DFT results

## c-Si, gold-iron pair (Au$_{\mathrm{Si}}$–Fe$_{\mathrm{i}}$), charge -1, spin 2, about Cs symmetry, nucleus: Si with 4 Si at 2.33 to 2.43 Å and 1 Fe at 2.41 Å, 2.41 Å from the atom with the most spin, mean of 2 alike
r2SCAN on HSE06 geometries results
remark: the ground state is unsure; the isotropic part lacks core polarization
isotropic HFCC of ²⁹Si: 0.64 MHz
b(²⁹Si) (A∥ = a + 2b): 1.57 MHz

## 4H-SiC, boron-phosphorus pair (BC–PC), 4H polytype, charge +1, spin 1/2, on the quasi-cubic site of C and the quasi-cubic site of C, about C1 symmetry, nucleus: Si with 4 C at 1.88 to 1.90 Å, 4.76 Å from the atom with the most spin
DD-PBE0 on HSE06 geometries results
remark: the isotropic part lacks core polarization
isotropic HFCC of ²⁹Si: -5.57 MHz
b(²⁹Si) (A∥ = a + 2b): -3.03 MHz